According to BEEF-vdW, GeInTe2 [R-3m, #166] (-1.5% biaxial strain in the (0001) plane) (remark: doubtful) has a strain-induced change in total energy of 2.352 meV atom⁻¹.